| Compound | Space group | Case | Method | Remark | Result |
|---|---|---|---|---|---|
| (110) HfMgPdPt surface | F4̄3m, no. 216 | 11.4 Å thick film | DFT-HSE06 | doubtful | density of states N(E) averaged over approximately E_F ± 0.2 eV 0.473 states/eV per atom |
| Ag₄AlZn₅ | P4/mmm, no. 123 | - | r²SCAN+SOC | - | density of states N(E) averaged over approximately E_F ± 0.2 eV 0.261 states/eV per atom |
| (110) Br₆Cs₂Ta surface | Fm3̄m, no. 225 | 3.8 Å thick film | r²SCAN+SOC | - | density of states N(E) averaged over approximately E_F ± 0.2 eV 1.164 states/eV per atom |
| Sc5Ni4Zn | P4/mmm | - | DFT-HSE06 | - | density of states N(E) averaged over approximately E_F ± 0.2 eV 0.534 states/eV per atom |
| ScHf2Si2 | P4/mbm | (100) surface, 7.0 Å film | DFT-r2SCAN | - | density of states N(E) averaged over approximately E_F ± 0.2 eV 0.928 states/eV per atom |
| (100) B₂Ta surface | I4₁/amd, no. 141 | 7.9 Å thick film | DFT-PBEsol | - | density of states N(E) averaged over approximately E_F ± 0.2 eV 0.263 states/eV per atom |
| Ag5Al2 | I4/mmm | (110) surface, 4.3 Å film | DFT (LDA) | doubtful | density of states N(E) averaged over approximately E_F ± 0.2 eV 0.504 states/eV per atom |
| (0001) Au₂Cu₃ surface | R3̄m, no. 166 | 3.6 Å thick film | HSE12 | doubtful: the k-mesh, or the interpolation on it, may be too coarse | density of states N(E) averaged over approximately E_F ± 0.2 eV 0.389 states/eV per atom |
| (110) Co₂CuZr₃ surface | P4/mmm, no. 123 | 9.0 Å thick film | DFT-PBEsol | - | density of states N(E) averaged over approximately E_F ± 0.2 eV 1.052 states/eV per atom |
| Ti3InAl2 | P4/mmm | (110) surface, 8.1 Å film | r²SCAN+SOC | - | density of states N(E) averaged over approximately E_F ± 0.2 eV 1.066 states/eV per atom |
| Ca₅Mg | P6̄m2, no. 187 | - | DFT-PBEsol | - | density of states N(E) averaged over approximately E_F ± 0.2 eV 1.218 states/eV per atom |
| (010) Ca₃Co₄Ga₂ surface | C2/m, no. 12 | 4.1 Å thick film | DFT-HSE06 | - | density of states N(E) averaged over approximately E_F ± 0.2 eV 0.345 states/eV per atom; spin polarisation near the Fermi level 14.97 %; max. atomic spin moment m_s 2.008 μB |
| AlMn₂Mo | - | (110) surface slab, approx. thickness 8 Å, Ga instead of the outermost Al | DFT-r2SCAN | doubtful | density of states N(E) averaged over approximately E_F ± 0.2 eV 0.871 states/eV per atom; spin polarisation near the Fermi level 15.06 %; max. atomic spin moment m_s 3.005 μB |
| (112̄0) CuRh₃ surface | R3̄m, no. 166 | 8.0 Å thick film | r²SCAN+SOC | - | density of states N(E) averaged over approximately E_F ± 0.2 eV 1.286 states/eV per atom |
| N₃Y₂Zr | P3̄m1, no. 164 | - | vdW-DF3-opt2 | - | density of states N(E) averaged over approximately E_F ± 0.2 eV 0.194 states/eV per atom |
| Mo₅W₄Zr | P4/mmm, no. 123 | - | DFT-PBEsol | - | density of states N(E) averaged over approximately E_F ± 0.2 eV 0.573 states/eV per atom; G_VRH 118.3 GPa; Young's modulus (Voigt–Reuss–Hill average) 308.4 GPa; single-crystal elastic constant C11 473.6 GPa; single-crystal elastic constant C12 160.8 GPa; single-crystal elastic constant C13 163.2 GPa |
| CoNi₃Pd₃ | R3m, no. 160 | - | DFT-r2SCAN | - | density of states N(E) averaged over approximately E_F ± 0.2 eV 0.949 states/eV per atom; spin polarisation near the Fermi level -67.06 %; max. atomic spin moment m_s 2.086 μB |
| (101̄0) CGaMo₂ MAX phase surface | P6₃/mmc, no. 194 | 7.9 Å thick film | DFT-r2SCAN | - | density of states N(E) averaged over approximately E_F ± 0.2 eV 0.745 states/eV per atom |
| (100) Bi₂LaPd surface | P4/nmm, no. 129 | 9.3 Å thick film | DFT-r2SCAN | - | density of states N(E) averaged over approximately E_F ± 0.2 eV 0.588 states/eV per atom |
| (110) RhSbZn surface | F4̄3m, no. 216 | 4.3 Å thick film | DFT-HSE06 | doubtful | density of states N(E) averaged over approximately E_F ± 0.2 eV 0.601 states/eV per atom |
| (110) CHfSiZr surface | P4/mmm, no. 123 | 5.0 Å thick film | DFT-HSE06 | - | density of states N(E) averaged over approximately E_F ± 0.2 eV 0.144 states/eV per atom |
| (101̄0) Nb₃Pt₂V₃ surface | R32, no. 155 | 6.1 Å thick film | DFT-PBEsol | - | density of states N(E) averaged over approximately E_F ± 0.2 eV 1.337 states/eV per atom |
| (100) CaCu₂Zn₂ surface | I4/mmm, no. 139 | 8.2 Å thick film | DFT-PBEsol | - | density of states N(E) averaged over approximately E_F ± 0.2 eV 0.441 states/eV per atom |
| (100) CaCo₂Sn₂ surface | I4/mmm, no. 139 | 8.3 Å thick film | DFT-PBEsol | - | density of states N(E) averaged over approximately E_F ± 0.2 eV 0.976 states/eV per atom; spin polarisation near the Fermi level -32.64 %; max. atomic spin moment m_s 1.318 μB |
| (112̄0) Cu₆TaTi₂ surface | P6/mmm, no. 191 | 10.9 Å thick film | SG4 | - | density of states N(E) averaged over approximately E_F ± 0.2 eV 0.761 states/eV per atom |
| GeLa₂Ni₃ | P6̄m2, no. 187 | - | DFT-HSE06 | - | density of states N(E) averaged over approximately E_F ± 0.2 eV 0.427 states/eV per atom |
| (101) Al₄Si surface | I4/m, no. 87 | 13.5 Å thick film | DFT (LDA) | doubtful | density of states N(E) averaged over approximately E_F ± 0.2 eV 0.371 states/eV per atom |
| (101̄1) Ag₃Pd surface | P6₃/mmc, no. 194 | 10.1 Å thick film | r²SCAN+D3(BJ) | - | density of states N(E) averaged over approximately E_F ± 0.2 eV 0.239 states/eV per atom |
| Ga₄Ir₂Sc₃ | - | (001) surface slab, thickness t ≈ 14 Å (ordered-cell indices), Zn substitution at the outermost Ga sites | DFT-r2SCAN | - | density of states N(E) averaged over approximately E_F ± 0.2 eV 0.596 states/eV per atom |
| (100) ordered Mg₀.₇₅Zn₀.₂₅Ga surface | Immm, no. 71 | 4.5 Å thick film | DFT-HSE06 | doubtful | density of states N(E) averaged over approximately E_F ± 0.2 eV 0.421 states/eV per atom |
| (101̄0) Cu₂In₃Y₃ surface | P6̄2m, no. 189 | 19.4 Å thick film | DFT-HSE06 | - | density of states N(E) averaged over approximately E_F ± 0.2 eV 0.607 states/eV per atom |
| (112̄0) AlAuTi surface | P6₃/mmc, no. 194 | 6.6 Å thick film | DFT-PBEsol | - | density of states N(E) averaged over approximately E_F ± 0.2 eV 0.946 states/eV per atom |